Simulation summary

RPBE ΔSCF on r2SCAN+rVV10 geometries gives a surface Mo atom (bonded to 10 Mo, and to C of the adsorbate; level with the adsorbate-free surface's top heavy atom) beside intact adsorbed benzaldehyde on clean Mo(110) (adsorbate coverage of 0.89 per nm²) (remark: its lab check passed, but had no case like this) a Mo 3d5/2 core-level binding energy (CLBE, Fermi-level reference, aligned to one measured peak) of 227.70 eV and a Mo 3d5/2 chemical shift referenced to the substrate's own Mo 3d5/2 line of -0.20 eV.